First-principles data

formula; system; functional; remark; binding energy of the Ir 4f7/2 photoemission line (zero at the Fermi level, calibrated using one measured line) [eV]; Ir 4f7/2 BE shift from the substrate signal [eV]
Ir(111) (clean surface); "surface Ir atom (bonded to 9 Ir, and to O of the adsorbate; level with the adsorbate-free surface's top heavy atom) beside reacted SOCl2 (split into OS (on Ir) and 2 × Cl (on Ir)), θ = 0.98 nm⁻²"; RPBE ΔSCF on r2SCAN+rVV10 geometries; other products may be lower; 60.67; -0.13